Computed values

With PET-OMAD-S (machine-learned potential), we obtain for the (110) surface of zinc-blende SiGe in F-43m (9.9 Å film, hydrogen-capped) an E<sub>surf</sub> with the bulk solid and H<sub>2</sub> molecules as reference states of 0.228 J/m^2. With r²SCAN, we obtain for a (0001)-oriented surface of 4H-Ge (20.0-Å-thick slab passivated with hydrogen) (remark: doubtful: it includes the strain energy of another functional's geometry) an E<sub>surf</sub> with the bulk solid and H<sub>2</sub> molecules as reference states of 0.267 J/m^2. With GGA-PBEsol, we obtain for a (10-10)-oriented surface of wurtzite SiC (16.0-Å-thick slab passivated with hydrogen) an E<sub>surf</sub> with the bulk solid and H<sub>2</sub> molecules as reference states of -0.002 J/m^2.